Computed values

formula; space group; system; theory; result
trigonal LiSr4Mg7ON7; P3m1; -; r2SCAN with the gap of HSE06, with independent particles; "film's extinction coefficient k at 193 nm 1.24; film's refractive index n at 193 nm 2.18"
Pb2ScSbO6; Pa-3; (110) surface; r²SCAN; surface energy 0.99 J/m²